With r²SCAN, we obtain for Ta3CP (space group Cmcm) a N(EF) of 0.48 per eV per atom. Calculations on Co3MnH4 (space group Pm-3m) with r²SCAN yield a N(EF) of 0.24 per eV per atom. With r²SCAN, we obtain for Cu4Ni2Y (space group I4/mmm) a N(EF) of 0.43 per eV per atom. Calculations on SnPt2Sb3 (space group Pm) with r²SCAN yield a N(EF) of 0.23 per eV per atom. With r²SCAN, we obtain for InRh2Si (space group Cmcm) a N(EF) of 0.30 per eV per atom. With r²SCAN, we obtain for PdNi (space group Pmma) a N(EF) of 0.87 per eV per atom. With r²SCAN, we obtain for Ru2LaAsN (space group Cmcm) a N(EF) of 0.48 per eV per atom. Calculations on InAg2F6 (space group P42/mnm) with r²SCAN yield a N(EF) of 0.32 per eV per atom. Calculations on AlMg3 (space group Pm-3m) with r²SCAN yield a N(EF) of 0.37 per eV per atom. With r²SCAN+rVV10, we obtain for Ca8P5 (space group Amm2) a N(EF) of 0.28 per eV per atom. With r²SCAN, we obtain for ZrScY2O (space group P4/mmm) a N(EF) of 0.97 per eV per atom. With r²SCAN, we obtain for PdSrSi3 (space group I4mm) a N(EF) of 0.31 per eV per atom. Calculations on AlGa4Au3Ba2 (space group P-4m2) with r²SCAN yield a N(EF) of 0.47 per eV per atom. With r²SCAN+rVV10, we obtain for Y6SiTe5 (space group C2/m) a N(EF) of 0.48 per eV per atom. Calculations on Co3Nb3C (space group Fd-3m) with r²SCAN yield a N(EF) of 0.83 per eV per atom. Calculations on ScCu3Te4 (space group P-43m) with r²SCAN+rVV10 yield a N(EF) of 0.89 per eV per atom. With r²SCAN, we obtain for ScHf (space group P-6m2) a N(EF) of 1.12 per eV per atom. With r²SCAN, we obtain for CuZn2Ga6 (space group R3) a N(EF) of 0.30 per eV per atom. With r²SCAN, we obtain for Sn5InCa2 (space group Pbam) a N(EF) of 0.45 per eV per atom. Calculations on Zr4AgS8 (space group F-43m) with r²SCAN yield a N(EF) of 0.31 per eV per atom. Calculations on Hg3Se2S (space group Cc) with r²SCAN+rVV10 yield a N(EF) of 0.006 per eV per atom. Calculations on Au2La6CN (space group P21/c) with r²SCAN yield a N(EF) of 0.75 per eV per atom. With r²SCAN, we obtain for AgPd8Sb2 (space group Immm) a N(EF) of 0.31 per eV per atom. With r²SCAN, we obtain for YAgIn (space group P-62m) a N(EF) of 0.39 per eV per atom.